Computed values

crystal & symmetry & case & method & remark & result \\
\hline
Bi interstitial in a-TiB2 & - & geometry-optimized from the largest cavities, site average & PBEsol on r2SCAN geometries & the same calculation in r2SCAN missed its lab check; a learned potential made the glass; the glass settled further at some sites; single hops understate the barrier to diffusion & barrier of the easiest single hop 4.89 eV \\
2×1 reconstructed Si0.5Ge0.5(100) surface, each dimer atom bearing one H, with F substituted for H at a density of 6.5 per square nanometre & - & recoil ejection of Si from the surface, kick along the outward normal to the Si atom and not to its ligands, which has 3 Si-F and 1 Si-Ge bonds to the surface or its ligands and lies 0.98 Å below the highest atom, 1.22 nm² cell at 0 K & RPBE on r2SCAN geometries & not checked against measurements & frozen-atom removal energy (to take neutral Si far away with every atom frozen) 16.21 eV \\
α-cristobalite SiO2(101) with 4.9 single silanols per nm² & - & reaction O-Ta(NtBu)(NMe2)2* + NH3 → O-Ta(NtBu)(NH2)(NMe2)* + HNMe2 (co-reactant's ligand exchange; following O-H* + Ta(NtBu)(NMe2)3 → O-Ta(NtBu)(NMe2)2* + HNMe2; the grafted Ta is bonded to one O of the surface), 1.63 nm² cell & r2SCAN+rVV10 & - & length of the new Ta-N bond in the product 1.98 Å \\
bare, unpassivated (0001) surface of the α polymorph of Al2O3 & - & surface Al atom (bonded to 3 O, and to Cl of the adsorbate; 0.3 Å above the adsorbate-free surface's top heavy atom; one of 3 alike) beside intact adsorbed NbCl5, coverage = 0.73/nm2 & r2SCAN ΔSCF on r2SCAN+rVV10 geometries & its lab check passed, but had no case like this; at best metastable, as a reacted form is lower & core-level Al 2p3/2 binding-energy shift (relative to the substrate's own line) 0.19 eV; initial-state part of the Al 2p3/2 shift (relative to the substrate's own line) 0.04 eV; final-state (screening) part of the Al 2p3/2 shift (relative to the substrate's own line) 0.15 eV \\
otherwise clean In0.5Ga0.5As(110) & - & reaction H* + H* → H2(g) (recombinative desorption) at two bonded surface atoms (Ga-H and As-H), 1.46 nm² cell & RPBE//r2SCAN+rVV10 & r2SCAN+rVV10 missed its lab check on barriers; a higher saddle may lie on the way; one random arrangement of the alloy & activation barrier 1.19 eV; reverse barrier (from the adsorbed products) 1.39 eV \\
β-Ga2O3 & C2/m & Li on Ga's site next to Zr on Ga's site, charge 0, spin 1/2, on the Ga site with 4 O at a mean 1.84 Å and the Ga site with 6 O at a mean 2.00 Å, about C1 symmetry, nucleus: Ga with 4 O at 1.83 to 1.86 Å, 3.29 Å from the atom with the most spin & HSE06 & the isotropic part lacks core polarization & isotropic ⁶⁹Ga hyperfine coupling a -17.0 MHz; axial ⁶⁹Ga hyperfine coupling b (A∥ = a + 2b) 0.48 MHz \\
gallium nitride & - & Zn substituting for Ga complexed with the Be interstitial (Zn(Ga)–Be(i)), most stable geometry for each charge state & DD-r2SCAN & not checked against measurements & relaxation volume (charge +1, Fermi level at the valence band top) 6.5 Å³; relaxation volume (charge +1, Fermi level at the conduction band bottom) 12.5 Å³; slope of the formation energy with tensile biaxial strain in the (001) plane (charge +1, Fermi level at the valence band top) -89 meV/%; slope of the formation energy with tensile strain under uniaxial stress along [100] (charge +1, Fermi level at the valence band top, minimum over orientations) -33 meV/%; slope of the formation energy with tensile strain under uniaxial stress along [100] (charge +1, Fermi level at the valence band top, maximum over orientations) -23 meV/% \\
a-InGaZnO4 (low density, 4.75 g/cc) & - & O atom (neighbours Ga at 1.84 Å (which has 3 O), Ga at 1.88 Å (4 O), Zn at 2.17 Å (5 O); 2.23 Å from the defect) at an O vacancy with one H 3.6 Å away (charge 0; as H on metal; the missing O was bonded to 1 In, 2 Ga and 1 Zn; the metals nearest to the vacant site are Ga at 1.8 Å, Zn at 2.7 Å, Ga at 3.0 Å, Ga at 3.4 Å and Ga at 3.7 Å) & r²SCAN & a learned potential made the glass; this form is never the stable one in HSE06 & net s spin on the atom (in its PAW sphere) 0.011 electrons; net p spin on the atom (in its PAW sphere) 0.087 electrons \\
pristine ruthenium (0001) substrate & - & N atom (bonded to H and 2 C, and to Ru of the surface) of intact adsorbed HNEtMe, coverage = 0.99/nm2 & RPBE ΔSCF on r2SCAN+rVV10 geometries & not checked against measurements & core-level N 1s binding-energy shift (relative to N bonded to H and 2 C in gaseous HNEtMe, after adding the adsorbate-free surface's work function) 0.00 eV \\
bare Al(111) & - & ordered monolayer of the phosphonic acid C4H11O3P (R-PO(OH)2 → RPO3* + H2, R = butyl), 4.84 molecules per nm², 1 per cell & BEEF-vdW on rev-vdW-DF2 geometries & not checked against measurements & work function of the uncoated surface 4.32 eV \\
the aqueous cleavage of the Si-O bond of Si(OH)3-OH by HF & - & 6 further explicit waters, etchant at 1 mol/L, associative path & r2SCAN-D4/SMD//B3LYP-D4 & this method missed its lab check; the change with temperature is unreliable & log10 of the Eyring rate per bond in s⁻¹ (80 °C, 1 mol/L of etchant) 3.8 \\
one substitutional zirconium atom on the molybdenum sublattice 4.6 Å beneath the Mo/Si-terminated (110) facet of tetragonal-phase MoSi2 & - & - & BEEF-vdW on rescaled rev-vdW-DF2 geometries & the same calculation in rev-vdW-DF2 missed its lab check on pure metals & substitution energy (Zr taken from solid Zr, Mo returned to solid Mo) 1.07 eV \\